First-principles data

DFT-r2SCAN gives an In atom (bonded to 4 O and 1 H; to 4 O without the defect; 1.81 Å from the defect) at an O vacancy holding one H (charge -1; as H on metal; the missing O was bonded to 3 In and 1 Ga; nearest metals In at 1.6 Å, In at 1.8 Å, In at 2.2 Å, Zn at 3.5 Å and Ga at 3.6 Å) in amorphous InGaZnO4 (remark: such values missed their lab check, which had only other elements; a learned potential made the glass; metals trap two of the electrons, and in HSE06 such forms are almost never as stable as charge +1) a C_Q (e²qQ/h) of ¹¹⁵In of -189 MHz and a quadrupolar asymmetry parameter ηQ of 0.25.

HSE06 on r2SCAN geometries predicts that an In atom (bonded to 5 O at 2.03 to 2.36 Å) in amorphous In-Ga-Zn oxide (In:Ga:Zn = 3:2:1) (defect-free, quenched sample 1) (remark: such values missed their lab check, which had only other elements; a learned potential made the glass) has a C_Q (e²qQ/h) of ¹¹⁵In of -410 MHz.

HSE06 on r2SCAN geometries predicts that an In atom (bonded to 4 O; to 6 O without the defect; 3.20 Å from the defect) at an O vacancy holding two H (charge +2; as one H on metal and a hydroxyl; the missing O was bonded to 4 In; nearest metals In at 2.1 Å, In at 2.2 Å, In at 2.3 Å, In at 2.7 Å and In at 3.6 Å) in amorphous phase of In-Ga-Zn-O with 4:1:1 cation stoichiometry (remark: such values missed their lab check, which had only other elements; a learned potential made the glass; includes a lasting rearrangement of the glass) has a C_Q (e²qQ/h) of ¹¹⁵In of -343 MHz.

DFT-r2SCAN gives an In atom (bonded to 6 O; 3.66 Å from the defect) at an O vacancy holding two H (charge 0; as two H on metals; the missing O was bonded to 1 In, 1 Ga and 2 Zn; nearest metals In at 1.9 Å, Zn at 2.4 Å, Zn at 2.4 Å, Ga at 2.7 Å and Zn at 3.4 Å) in amorphous In-Ga-Zn oxide (In:Ga:Zn = 1:1:2) (remark: such values missed their lab check, which had only other elements; a learned potential made the glass; includes a lasting rearrangement of the glass) a C_Q (e²qQ/h) of ¹¹⁵In of 230 MHz and a quadrupolar asymmetry parameter ηQ of 0.50.

HSE06 on r2SCAN geometries predicts that an In atom (bonded to 6 O at 2.10 to 2.38 Å) in amorphous phase of In-Ga-Zn-O with 4:2:3 cation stoichiometry (defect-free, melt-quenched sample 4) (remark: such values missed their lab check, which had only other elements; a learned potential made the glass) has a C_Q (e²qQ/h) of ¹¹⁵In of -169 MHz.

DFT-r2SCAN gives an In atom (bonded to 6 O at 2.18 to 2.31 Å) in amorphous In-Ga-Zn oxide (In:Ga:Zn = 5:1:3) (defect-free, quenched sample 3) (remark: such values missed their lab check, which had only other elements; a learned potential made the glass) a C_Q (e²qQ/h) of ¹¹⁵In of -81 MHz and a quadrupolar asymmetry parameter ηQ of 0.30.

LAK on r2SCAN geometries predicts that an In atom (bonded to 5 O; to 6 O without the defect; 2.45 Å from the defect) at an O vacancy (charge +2; the missing O was bonded to 3 In and 1 Zn; nearest metals In at 2.5 Å, In at 2.5 Å, In at 2.6 Å, Zn at 2.7 Å and In at 3.3 Å) in amorphous In-Ga-Zn oxide (In:Ga:Zn = 10:1:1) (remark: such values missed their lab check, which had only other elements; a learned potential made the glass) has a C_Q (e²qQ/h) of ¹¹⁵In of 277 MHz.

HSE06 on r2SCAN geometries predicts that an In atom (bonded to 6 O; 2.85 Å from the defect) at interstitial H (charge +1; as a hydroxyl; nearest metals In at 2.6 Å, In at 2.6 Å, In at 2.7 Å, In at 2.8 Å and In at 2.8 Å) in amorphous In-Zn mixed oxide with a molar In-to-Zn ratio of 1:1 (remark: such values missed their lab check, which had only other elements; a learned potential made the glass; includes a lasting rearrangement of the glass) has a C_Q (e²qQ/h) of ¹¹⁵In of 303 MHz.

HSE06 on r2SCAN geometries gives an In atom (bonded to 5 O; 3.75 Å from the defect) at interstitial H (charge -1; as a hydroxyl; nearest metals Zn at 2.3 Å, Zn at 2.6 Å, Zn at 2.6 Å, Zn at 2.6 Å and Zn at 2.7 Å) in amorphous In-Zn mixed oxide with a molar In-to-Zn ratio of 1:2 (remark: such values missed their lab check, which had only other elements; a learned potential made the glass; it may ionize in a larger cell; metals trap two of the electrons, and in HSE06 such forms are almost never as stable as charge +1) a C_Q (e²qQ/h) of ¹¹⁵In of -224 MHz.

LAK on r2SCAN geometries predicts that an In atom (bonded to 5 O; 2.37 Å from the defect) at an O vacancy holding one H (charge +1; as H on metal; the missing O was bonded to 3 In; nearest metals In at 1.6 Å, In at 2.2 Å, In at 2.4 Å, In at 3.1 Å and In at 3.8 Å) in amorphous-phase In2O3 (remark: such values missed their lab check, which had only other elements; a learned potential made the glass; includes a lasting rearrangement of the glass) has a C_Q (e²qQ/h) of ¹¹⁵In of 144 MHz.

LAK on r2SCAN geometries gives an In atom (bonded to 5 O; 3.92 Å from the defect) at an O vacancy holding two H (charge 0; as two H on metals; the missing O was bonded to 2 In and 2 Ga; nearest metals Ga at 2.1 Å, In at 2.1 Å, Ga at 2.2 Å, In at 2.5 Å and Ga at 3.3 Å) in amorphous In-Ga mixed oxide with a molar In-to-Ga ratio of 3:1 (remark: such values missed their lab check, which had only other elements; a learned potential made the glass) a C_Q (e²qQ/h) of ¹¹⁵In of -296 MHz.

HSE06 on r2SCAN geometries gives an In atom (bonded to 5 O and 1 H; to 5 O without the defect; 1.98 Å from the defect) at interstitial H (charge -1; as H on metal; nearest metals In at 1.7 Å, In at 2.0 Å, Ga at 3.2 Å, Ga at 3.5 Å and In at 3.5 Å) in amorphous In-Ga oxide (In:Ga = 1:1) (remark: such values missed their lab check, which had only other elements; a learned potential made the glass; usually not the lowest form at this charge; includes a lasting rearrangement of the glass) a C_Q (e²qQ/h) of ¹¹⁵In of -207 MHz.

DFT-r2SCAN predicts that an In atom (bonded to 5 O; 3.52 Å from the defect) at interstitial H (charge +1; as a hydroxyl; nearest metals Ga at 2.4 Å, Zn at 2.5 Å, Ga at 2.5 Å, Ga at 2.8 Å and In at 2.9 Å) in amorphous In-Ga-Zn oxide (In:Ga:Zn = 2:2:1) (remark: such values missed their lab check, which had only other elements; a learned potential made the glass; includes a lasting rearrangement of the glass) has a C_Q (e²qQ/h) of ¹¹⁵In of 311 MHz and a quadrupolar asymmetry parameter ηQ of 0.20.

r2SCAN with semicore states predicts that an In atom (bonded to 6 O at 2.03 to 2.46 Å) in amorphous In-Zn oxide (In:Zn = 5:1) (defect-free, quenched sample 2) (remark: such values missed their lab check, which had only other elements; a learned potential made the glass) has a C_Q (e²qQ/h) of ¹¹⁵In of -344 MHz.

LAK on r2SCAN geometries gives an In atom (bonded to 5 O; to 6 O without the defect; 2.48 Å from the defect) at an O vacancy holding one H (charge +1; as H on metal; the missing O was bonded to 2 In and 2 Zn; nearest metals Zn at 1.8 Å, In at 2.1 Å, In at 2.5 Å, Zn at 2.6 Å and In at 3.1 Å) in amorphous In-Ga-Zn oxide (In:Ga:Zn = 3:1:2) (remark: such values missed their lab check, which had only other elements; a learned potential made the glass; the sign means little, as η is near 1) a C_Q (e²qQ/h) of ¹¹⁵In of -216 MHz.

HSE06 on r2SCAN geometries predicts that an In atom (bonded to 5 O; 2.84 Å from the defect) at interstitial H (charge -1; as a hydroxyl; nearest metals In at 2.5 Å, Zn at 2.7 Å, In at 2.8 Å, In at 2.8 Å and In at 3.1 Å) in amorphous phase of In-Ga-Zn-O with 2:1:3 cation stoichiometry (remark: such values missed their lab check, which had only other elements; a learned potential made the glass; it may ionize in a larger cell; metals trap two of the electrons, and in HSE06 such forms are almost never as stable as charge +1; includes a lasting rearrangement of the glass) has a C_Q (e²qQ/h) of ¹¹⁵In of 148 MHz.